DFT results

Q: What does LAK on r2SCAN geometries give for an O atom (bonded to 3 In; 3.32 Å from the defect) at an O vacancy holding one H (charge +1; as H on metal; the missing O was bonded to 3 In and 1 Ga; nearest metals Ga at 1.7 Å, In at 2.2 Å, In at 2.5 Å, Ga at 3.3 Å and In at 3.4 Å) in amorphous In-Ga oxide (In:Ga = 3:1) (remark: such values missed their lab check; a learned potential made the glass)?
A: The quadrupole coupling C_Q of ¹⁷O is 5.32 MHz.

Task: estimate the DFT-r2SCAN result for an O atom (bonded to 1 Ga and 2 Zn; 3.65 Å from the defect) at interstitial H (charge +1; as a hydroxyl; nearest metals In at 2.6 Å, Zn at 2.7 Å, In at 2.8 Å, Ga at 3.0 Å and In at 3.1 Å) in amorphous InGaZnO4 of low density (5.53 g/cm³) (remark: such values missed their lab check; a learned potential made the glass).
Answer: quadrupole coupling C_Q of ¹⁷O 4.93 MHz and field-gradient asymmetry η 0.42